Calculated properties

A Pt atom occupying a Ni lattice site (PtNi) in Ni1 Pd1 Si1 (space group P31m) (1 out of 9) was studied in GGA-PBEsol, where its near-Fermi-level density of states (DOS, window half-width ≈ 0.4 eV) equals 0.254 states/eV per atom.

Co1 Ni1 Si4 (space group R-3m) was studied in rev-vdW-DF2, where its near-Fermi-level density of states (DOS, window half-width ≈ 0.4 eV) equals 0.193 states/eV per atom.

Within rSCAN, Mo1 Nb1 P3 Ta1 (space group Amm2) is found to have a near-Fermi-level density of states (DOS, window half-width ≈ 0.4 eV) of 0.348 states/eV per atom.

A neutral O vacancy defect (VO) (next to 2 Ru) in O6 Ru1 Sr2 Ti1 (space group P4/mmm) (simulation box of 30 atoms) was studied in GGA-PBE, where its near-Fermi-level density of states (DOS, window half-width ≈ 0.4 eV) equals 0.523 states/eV per atom.

A C atom occupying a N lattice site (CN) (next to 6 W) in ordered W0.75Mo0.25N (space group P-6m2) (1 out of 12) was studied in r²SCAN, where its near-Fermi-level density of states (DOS, window half-width ≈ 0.4 eV) equals 0.493 states/eV per atom.

Within r²SCAN, CuPt-type GaAs0.5Sb0.5 is found to have a near-Fermi-level density of states (DOS, window half-width ≈ 0.4 eV) of 0.026 states/eV per atom.

Within r²SCAN+SOC, an Au atom occupying a Cu lattice site (AuCu) in Cu1 S2 Zn1 (space group P3m1) (biaxial ε∥ = +2% on (0001), doping level 1/9) is found to have a near-Fermi-level density of states (DOS, window half-width ≈ 0.4 eV) of 0.483 states/eV per atom.

rock salt hafnium(III) nitride was studied in LDA, where its near-Fermi-level density of states (DOS, window half-width ≈ 0.4 eV) equals 0.299 states/eV per atom.

A Ga atom occupying a Si lattice site (GaSi) (site 1 of 8) in C7 Ge1 Si8 (space group Pm) (1 out of 16) was studied in GGA-PBE, where its near-Fermi-level density of states (DOS, window half-width ≈ 0.4 eV) equals 0.015 states/eV per atom.

Within optB88-vdW, a Cl atom occupying a Se lattice site (ClSe) (site 7 of 7) in Pt5 S1 Se7 Te2 (space group Cm) (7.14% Cl-doped) is found to have a near-Fermi-level density of states (DOS, window half-width ≈ 0.4 eV) of 0.303 states/eV per atom.

Hf1 Mo1 Se3 Te1 (space group P3m1) was studied in SCAN, where its near-Fermi-level density of states (DOS, window half-width ≈ 0.4 eV) equals 0.332 states/eV per atom.

Within PW91, a neutral Ge vacancy (site 2 of 2) in GeSi2C2Sn (space group P3m1) (48-atom cell) is found to have a near-Fermi-level density of states (DOS, window half-width ≈ 0.4 eV) of 0.085 states/eV per atom.

CaGa (space group Cmcm) was studied in RPBE, where its near-Fermi-level density of states (DOS, window half-width ≈ 0.4 eV) equals 0.491 states/eV per atom.

Within r²SCAN, Al2 N1 P1 (space group P-4m2) is found to have a near-Fermi-level density of states (DOS, window half-width ≈ 0.4 eV) of 0.055 states/eV per atom.

A Se atom occupying an As lattice site (SeAs) in pyrite-type silicon diarsenide (1 out of 16) was studied in GGA-PBEsol, where its near-Fermi-level density of states (DOS, window half-width ≈ 0.4 eV) equals 0.214 states/eV per atom.

C16 Zr2Ni (space group I4/mcm) was studied in r²SCAN, where its near-Fermi-level density of states (DOS, window half-width ≈ 0.4 eV) equals 1.072 states/eV per atom.